With DFT-HSE06, we obtain for substitutional Hf on the In site complexed with an In-site vacancy in monoclinic indium gallium zinc oxide (InGaZnO₄) (P2/m, No. 10) (Ga and Zn ordered in rows, charge -1, spin 1/2, on the In site with 6 O at a mean 2.19 Å and the In site with 6 O at a mean 2.19 Å, about C1 symmetry, nucleus: Zn with 5 O at 1.97 to 2.20 Å, 2.02 Å from the atom with the most spin) (remark: the isotropic part lacks core polarization) a ⁶⁷Zn isotropic hyperfine interaction A_iso of -17.7 MHz and a ⁶⁷Zn dipolar hyperfine coupling T (A∥ = a_iso + 2T) of 1.96 MHz.
Calculations on the (201) surface plane of cubic cobalt silicide (CoSi) (P2₁3, No. 198) (outer planes as cut: Co/Co/Co/Co at depths of 0.0/0.2/0.6/0.7 Å) with RPBE//rev-vdW-DF2 (remark: not checked against measurements) yield a γ_surf (at mid-range chemical potentials) of 2.7 J/m^2.